DFT results

[DFT (r2SCAN)] La3Zn2 (I4/mmm): lattice constant a = 3.820 Å, lattice constant c = 19.62 Å, density = 6.349 g/cm³, mean distance to the nearest neighbour = 3.210 Å, shortest distance between two atoms = 3.196 Å
[DFT (r2SCAN)] Ti3Ir2Ge3 (P-62m), germanium-site silicon (SiGe), substituted fraction x = 1/9: lattice constant a = 7.066 Å, lattice constant c = 2.917 Å, mean distance from the doped site to its 10 nearest neighbours = 2.727 Å, change in volume per atom = -0.392 %